A surface O atom (bonded to 3 Al; 3.3 Å below the adsorbate-free surface's top heavy atom) beside reacted Ta(NMe2)5 (turned into C10H31N5Ta (with H from the slab, on O)) on a-Al2O3 (7.2 OH/nm²) (θ = 0.45 nm⁻²) was studied in r2SCAN+rVV10 (remark: one small patch, and a learned potential made the glass; the surface is metastable, as it has a lower form; other products may be lower), where its shortest bond length O-Al equals 1.75 Å and its longest bond length O-Al equals 2.04 Å.